crystal, symmetry, theory, DOS within ~0.2 eV of EF [states/eV per atom]
hexagonal Ni3In2Ge, P6/mmm, AM05, 0.563